First-principles data

hybrid DFT (HSE06) predicts that Cl3CsLi2 [No. 63] has a calculated smallest direct gap of 6.921 eV. DFT (LDA) gives Bi2GeSb2Te7 [No. 164] (+3% biaxial strain parallel to (0001)) (remark: doubtful: the gap is so narrow that the bands may be crossed or inverted) a calculated smallest direct gap of 0.111 eV. B3LYP predicts that Bi4Sb2Te9 [C2/m] has a calculated smallest direct gap of 0.745 eV. WC predicts that YLuScAlO6 [R3] has a calculated smallest direct gap of 4.396 eV.